{"formula": "gas-phase reaction Rh[MeC(NMe)2](CO)2 + Br → Rh(CH3NC(CH3)NCH2)(CO)2 + HBr", "case": "Me-amd: N,N'-dimethylacetamidinate", "xc": "ωB97X-D3(BJ)", "Hirshfeld charge of Rh in the first product [e]": 0.19, "length of the new bromine–hydrogen bond in the second reaction product [Å]": 1.42, "Mayer bond order (MBO) of the newly formed Br–H bond in the second product": 0.99, "Hirshfeld charge at the Br center of the second product [e]": -0.10}